amorphous SiO<sub>2</sub>/largely crystalline HfO<sub>2</sub> stack with an Li–Ca oxide layer, 75% Li and 25% Ca; r2SCAN (remark: a learned potential made the glass); ΔV<sub>T</sub>: -0.872 V; added thickness: 1.217 Å; energy per cation relative to the crystalline oxide: -0.686 eV
amorphous SiO2/largely crystalline HfO2 with an oxide layer of 75% Ti and 25% W; r2SCAN (remark: a learned potential made the glass); ΔV<sub>T</sub>: -0.244 V; added thickness: 2.939 Å; energy per cation relative to the crystalline oxide: 0.252 eV
amorphous SiO<sub>2</sub>/largely crystalline HfO<sub>2</sub> stack with an Ce–In oxide layer, 50% Ce and 50% In; r2SCAN (remark: a learned potential made the glass); ΔV<sub>T</sub>: -0.339 V; added thickness: 2.677 Å; energy per cation relative to the crystalline oxide: 0.517 eV
amorphous SiO<sub>2</sub>/largely crystalline HfO<sub>2</sub> stack with an Y–Eu oxide layer, 75% Y and 25% Eu; r2SCAN (remark: a learned potential made the glass); ΔV<sub>T</sub>: -0.601 V; added thickness: 2.602 Å; energy per cation relative to the crystalline oxide: -0.072 eV
amorphous SiO<sub>2</sub>/largely crystalline HfO<sub>2</sub> stack with an Li–Nb oxide layer, 50% Li and 50% Nb; r2SCAN (remark: a learned potential made the glass); ΔV<sub>T</sub>: -0.575 V; added thickness: 2.136 Å; energy per cation relative to the crystalline oxide: -0.402 eV
amorphous SiO<sub>2</sub>/largely crystalline HfO<sub>2</sub> stack with an Ge–Al oxide layer, 75% Ge and 25% Al; r2SCAN (remark: a learned potential made the glass); ΔV<sub>T</sub>: 0.017 V; added thickness: 2.520 Å; energy per cation relative to the crystalline oxide: 0.375 eV
amorphous SiO2/largely crystalline HfO2 with an oxide layer of 75% Tl and 25% Ti; r2SCAN (remark: a learned potential made the glass); ΔV<sub>T</sub>: -0.962 V; added thickness: 2.646 Å; energy per cation relative to the crystalline oxide: -0.594 eV
amorphous SiO<sub>2</sub>/largely crystalline HfO<sub>2</sub> stack with an Ge–Y oxide layer, 50% Ge and 50% Y; r2SCAN (remark: a learned potential made the glass); ΔV<sub>T</sub>: -0.162 V; added thickness: 2.628 Å; energy per cation relative to the crystalline oxide: 0.096 eV
amorphous-SiO<sub>2</sub>/mostly crystalline HfO<sub>2</sub> interface with an oxide layer of Mg and Sr in a 50:50 ratio at a dose of 10.9×10¹⁴ cations per cm²; r2SCAN (remark: a learned potential made the glass; this method failed its lab check); ΔV<sub>T</sub>: -1.234 V; added thickness: 3.021 Å; energy per cation relative to the crystalline oxide: -0.478 eV
amorphous SiO<sub>2</sub>/largely crystalline HfO<sub>2</sub> stack with an In–Ti oxide layer, 75% In and 25% Ti; r2SCAN (remark: a learned potential made the glass); ΔV<sub>T</sub>: -0.043 V; added thickness: 2.381 Å; energy per cation relative to the crystalline oxide: 0.314 eV
a-SiO<sub>2</sub>/largely crystalline HfO<sub>2</sub> stack with a dipole layer of TeO_x; r2SCAN (remark: a learned potential made the glass); ΔV<sub>T</sub>: -0.907 V; added thickness: 3.676 Å; energy per cation relative to the crystalline oxide: -0.143 eV
amorphous-SiO<sub>2</sub>/mostly crystalline HfO<sub>2</sub> interface with an oxide layer of Dy and In in a 50:50 ratio at a dose of 3.6×10¹⁴ cations per cm²; r2SCAN (remark: a learned potential made the glass; this method failed its lab check); ΔV<sub>T</sub>: -0.118 V; added thickness: 1.264 Å; energy per cation relative to the crystalline oxide: 0.205 eV